Compound  Symmetry  Case  Method  Remark  Result
diamond-cubic Ge  Fd-3m  Au on Ge's site, net spin 1 μB at charge 0 and 0 μB at charge -1  HSE06 + one-dimensional multiphonon theory  the spin is unsure; from an extrapolated curve; other routes probably dominate; such values missed their lab check badly, and real capture can be far faster  electron trapping cross-section at 300 K, direct multiphonon mechanism, trap charge 0 before capture 9.6e-22 cm²; electron trapping cross-section at 450 K, direct multiphonon mechanism, trap charge 0 before capture 3.6e-20 cm²; electron trapping coefficient at 300 K via direct multiphonon emission, trap charge state 0 prior to capture 2.4e-14 cm³/s; Eσ for electron capture near 300 K, initial charge state q = 0 0.27 eV
4H-SiC  -  V_C–Cl_C pair, on the quasi-cubic site of C and the quasi-cubic site of C, net spin 0 μB at charge +3 and 1 μB at charge +2, in a metastable form at charge +3  HISS + one-dimensional multiphonon theory with HSE06 coupling  the repulsion is overstated; such values missed their lab check badly, and real capture can be far faster  σp (direct multiphonon, 300 K, q = +2) 2.2e-21 cm²